{"compound": "TlCdInI2Br4", "space_group": "#5", "method": "DD-PBE0+SOC", "computed electronic band gap [eV]": 3.38}
{"compound": "InGa3P4", "space_group": "P3m1", "system": "-1.2% biaxial strain in the (10-10) plane", "method": "r2SCAN0", "computed smallest valence-to-conduction band gap at the same k-point [eV]": 2.484, "energy difference ΔE with respect to the unstrained lattice [meV/atom]": 3.723, "average of the two in-plane principal stresses (tension taken as positive) [GPa]": -2.363}
{"compound": "NiAg2", "space_group": "I4/mmm", "method": "PET-OMat-S (machine-learned potential)", "bulk modulus K [GPa]": 112}
{"compound": "L12 PtNi3", "space_group": "Pm-3m", "system": "-2% biaxial strain in the (110) plane", "method": "HSE06", "remark": "doubtful: the cells may be in different spin or electronic states, so their differences needn't come from the stated change", "net magnetic moment μ [Bohr magnetons per atom]": 0.82, "expt.": "unstrained PtNi3 (Cu3Au type (L1_2), ordered, Pm-3m): saturation moment per atom = 0.38 μB (annealed, ordered; extrapolated to 0 K)"}
{"compound": "ordered ScP0.5Sb0.5", "space_group": "#123", "method": "MACE-MPA-0 (machine-learned potential)", "bulk modulus K [GPa]": 75}
{"compound": "BaCaBiAsO6", "space_group": "#146", "method": "PBEsol", "static ε_r": 31.7}
{"compound": "NaBaAgSnS4", "space_group": "I-4", "system": "at 1 GPa", "method": "PBEsol+SOC", "computed smallest valence-to-conduction band gap at the same k-point [eV]": 1.614}
{"compound": "FeSi-type CrSi", "method": "r²SCAN", "density of states N(E) averaged over approximately E_F ± 0.2 eV [states/eV per atom]": 0.969, "Hill shear modulus [GPa]": 135.1, "Hill-averaged Young's modulus [GPa]": 337.7, "C11 [GPa]": 413.1, "C12 [GPa]": 131.0, "C44 [GPa]": 131.2, "expt.": "Young's modulus = 269.78 GPa"}